DFT results

aqueous conversion of [Ag(HSO4)(H2O)3] (roughly tetrahedral, singlet, ligand bound by 1 sulfuryl O, protonated at sulfuryl O) to [Ag(HSO4)(H2O)2] (T-shaped, singlet, ligand bound by 1 sulfuryl O, protonated at sulfuryl O), balanced by liquid water; ligand, in any protonation state: sulfate
functional: r²SCAN-D4/SMD//B3LYP-D4 with no outer waters
remark: not checked against measurements
standard Gibbs free energy change at 25 °C: 3.0 kJ mol⁻¹

clean TiN(100), reaction Mo(PhEt)2 → Mo(PhEt)* + PhEt* (Mo(PhEt)2 = bis(ethylbenzene)molybdenum) at a full inhibitor layer of 3-hexyne (bound by hexyne → C6H9* + ½ H2; 2.8 per nm²), less one molecule per cell,, 1.78 nm² supercell
functional: optB88-vdW//r²SCAN+rVV10
remark: not checked against measurements; a structure isn't fully relaxed; other bonds change too; the inhibitors move aside, over an unknown barrier
energy of the adsorbed products relative to the separated reactants: -1.10 eV